Computed values

monoclinic Na₂PdH₂F₈ in C2/m, monoclinic; r2SCAN; E_f: -2.08 eV per atom
triclinic C₂₈H₂₈N₂NiO₂S₄ in P1̄, triclinic; r2SCAN+rVV10; E_f: -0.08 eV per atom